At the PBE level, neutral V_Hf in monoclinic Hf2O8TiZr (space group #12) (36-atom supercell, elemental reference states) shows an E_f of 16.43 eV.
At the PBE+D4 level, monoclinic SSe2 (space group #5) (remark: doubtful: the cell and its end members may not have kept one structure) shows an enthalpy of mixing ΔH_mix with respect to pure P3121 sulfur and P3121 selenium of 26.91 meV/atom.